DFT results

crystal; symmetry; theory; magnetic moment [Bohr magnetons per atom]
Cs3Re2NCl10; I4/mmm; r2SCAN+rVV10; 0.00
Y2FeB; R3m; r2SCAN+rVV10; 0.27
tetragonal PtRuY2C; P4/mmm; r²SCAN; 0.00
monoclinic Ni7Cr3; C2/m; r²SCAN; 0.00
triclinic CuSrF6; P-1; r²SCAN; 0.00
Ca2CoSi2O7; P-421m; r2SCAN+U; 0.00
rhombohedral PuIn6O12; R-3; r2SCAN+U; 0.11
orthorhombic Ag3BaF6; Cmmm; r²SCAN; 0.00
orthorhombic VO(SO4)·H2O; P212121; r2SCAN+U; 0.10
monoclinic CoBa2F6; C2/m; r2SCAN+U; 0.00
Li2AgRuCl8; P2/m; r²SCAN; 0.00
tetragonal GaCo5Nb2B2; P4/mbm; r²SCAN; 0.42
SrHfVO5; C2/c; r2SCAN+U; 0.12
Sc2Co12P7; P-6; r²SCAN; 0.29
tetragonal Co9MnTa2; P4/mmm; r²SCAN; 1.10
Hf2Ti3Bi; Fmmm; r²SCAN; 0.00
tetragonal Ga2PdFe; P4/mmm; r²SCAN; 0.00
monoclinic PuInPb2Br8; P2/m; r2SCAN+rVV10; 0.42
cubic MnRu2Sb; Fm-3m; r²SCAN; 0.00
trigonal RhPdTlF6; P312; r²SCAN; 0.00
rhombohedral PuCsTe2; R-3m; r2SCAN+rVV10; 1.25
orthorhombic Cr2Te2ICl; Pmm2; r2SCAN+rVV10; 1.02
orthorhombic Cu3O6P; Cmc21; r²SCAN; 0.00
Yb-211 (CuYb2BaO5); -; r²SCAN; 0.00